DFT results

1. a-SiO2 (4.1 OH/nm²), band of the Si-O stretch of OH bonded to Si (mixed with the motion of the slab's own bonds; 4 modes per cell) at the reacting site before the step O-H* + SiMe3(OMe) → O-SiMe2(OMe)* + CH4, 1.5 nm² cell: GGA-PBEsol (remark: such values missed their lab check in r2SCAN+rVV10; one small patch, and a learned potential made the glass) intensity-weighted mean harmonic frequency 960 cm-1